Calculated properties

r2SCAN+D4 run on LiC32O4N2H33 (P1), (11-1) surface finished: γ_surf = 0.15 J/m2
r2SCAN meta-GGA run on PdSn2 (No. 64), (210) face finished: γ_surf = 0.66 J/m2
r2SCAN+rVV10 run on In3GaO6 (Ia-3), (111) surface finished: γ_surf = 1.16 J/m2
r2SCAN meta-GGA run on IrCuBe2 (No. 225), (111) face finished: γ_surf = 2.05 J/m2